Calculated properties

Task: estimate the r2SCAN+rVV10 shifted to the HSE06 gap result for Gd2O2BrCl [P4mm].
Answer: long-wavelength refractive index 1.99, electronic part of the relative permittivity (ε<sub>el</sub>) 3.98, n at 589 nm 2.03, birefringence Δn at long wavelengths 0.050, optical anisotropy Δn (589 nm) 0.052 and V-number 47

Task: estimate the r2SCAN+rVV10 result for RbNaCd<sub>2</sub>Sb<sub>2</sub> [P-3m1].
Answer: minimum Cd–Sb interatomic distance 2.85 Å, minimum Na–Cd interatomic distance 3.13 Å and minimum Rb–Sb interatomic distance 3.76 Å

Q: What does r2SCAN give for Ga<sub>2</sub>AuCuY [P4/nmm, no. 129]?
A: The mean net atomic charge of Y from Bader analysis is 1.75 e, the mean net atomic charge of Cu from Bader analysis is -0.72 e, the mean net atomic charge of Au from Bader analysis is -0.90 e and the mean net atomic charge of Ga from Bader analysis is -0.06 e.

Task: estimate the r2SCAN result for PuUCa<sub>2</sub>N<sub>4</sub> [P2/m, no. 10].
Answer: E<sub>f</sub> -1.54 eV/atom

Task: estimate the r2SCAN+rVV10 shifted to the HSE06 gap result for BaAgCmTe<sub>3</sub> [Cmcm, no. 63].
Answer: calculated absorption onset energy minus bandgap 0.62 eV, direct optical absorption onset E<sub>onset</sub> at 10 μm⁻¹ 2.57 eV, direct contribution to the absorption coefficient at 589 nm 1.3 per μm and η<sub>max</sub> of an ideal 0.5 μm thick solar cell (direct transitions only) 16.1 %

Q: What does r2SCAN+rVV10 give for tetragonal cesium zinc chloride (Cs<sub>3</sub>ZnCl<sub>5</sub>) [I4/mcm, no. 140]?
A: The m<sub>h</sub>* (ab plane) is 2.7 m_e and the hole mass parallel to the c-axis is 21 m_e.

Task: estimate the r2SCAN result for CoMnYP<sub>2</sub> [I-4m2, no. 119].
Answer: stiffness matrix element C<sub>11</sub> 351 GPa, stiffness matrix element C<sub>12</sub> 106 GPa, stiffness matrix element C<sub>13</sub> 89.3 GPa, stiffness matrix element C<sub>33</sub> 176 GPa, stiffness matrix element C<sub>44</sub> 122 GPa and stiffness matrix element C<sub>66</sub> 148 GPa

Q: What does r2SCAN+rVV10 give for Tl<sub>2</sub>Te<sub>2</sub>Se<sub>3</sub> [C2/m, no. 12]?
A: The electric field gradient V<sub>zz</sub> at Tl is 7.83 ×10²¹ V/m², the EFG asymmetry parameter η at the Tl site is 0.30, the electric field gradient V<sub>zz</sub> at Te is 52.4 ×10²¹ V/m² and the EFG asymmetry parameter η at the Te site is 0.78.

Task: estimate the r2SCAN result for InTiZr<sub>2</sub>O [P4/mmm, no. 123].
Answer: E<sub>f</sub> -1.29 eV/atom

Q: What does r2SCAN+rVV10 give for the 119Sn Mössbauer spectrum of HfSnS3 [P21/m]?
A: The Sn isomer shift relative to CaSnO<sub>3</sub> or SnO<sub>2</sub> is 3.52 mm/s, the Sn quadrupole splitting is -1.23 mm/s, the electric field gradient V<sub>zz</sub> at Sn is 13.4 ×10²¹ V/m² and the EFG asymmetry parameter η at the Sn site is 0.82.

Task: estimate the r2SCAN result for Sn<sub>3</sub>InPd<sub>12</sub> [P4/mmm, no. 123].
Answer: total DOS at the Fermi energy calculated with SOC 0.50 per eV per atom

Task: estimate the r2SCAN+rVV10 result for AgLi<sub>2</sub>RbBr<sub>4</sub> [I-42m, no. 121].
Answer: density of states effective mass for electrons 0.39 m_e, conduction band effective density of states N<sub>c</sub> at 300 K 6e+18 cm⁻³, energy distance from the lowest conduction band to the next 1.31 eV, hole effective mass m<sub>p</sub>* 8.0 m_e, valence-band density-of-states effective mass 8.6 m_e and N<sub>V</sub> (300 K) 6.3e+20 cm⁻³

Task: estimate the r2SCAN shifted to the HSE06 gap result for LaGeN<sub>2</sub> [C2/c, no. 15].
Answer: index of refraction along b at a wavelength of 589 nm 2.76, 589 nm refractive index along an indicatrix axis inclined at 5° to a 2.85 and refractive index at 589 nm nearly normal to the ab plane 3.00

Q: What does r2SCAN give for Ga<sub>4</sub>B<sub>6</sub>O<sub>15</sub> [R3, no. 146]?
A: The pressure derivative of the band gap is 74.2 meV/GPa, the calculated band gap volume deformation potential is -6.49 eV and the bulk modulus B is 87.5 GPa.

Task: estimate the r2SCAN result for MgSbAsO<sub>6</sub> [P-31c, no. 163].
Answer: energy separation between the two highest valence bands 0.00 eV

Q: What does r2SCAN give for Ga<sub>5</sub>PdCa<sub>2</sub> [Cmcm, no. 63]?
A: The wavelength of the dip in reflectivity is 410 nm and the reflectance R(λ<sub>dip</sub>) is 56 %.